Calculated properties

## oxygen vacancy in amorphous Ga–Zn–O (Ga:Zn = 5:1), E_F at the CBM, referenced to ½O2
HSE06 (relaxed in HSE06) results
remark: a learned potential made the glass; not checked against measurements
standard deviation over samples of the formation energy at the most stable site (charge +2): 0.20 eV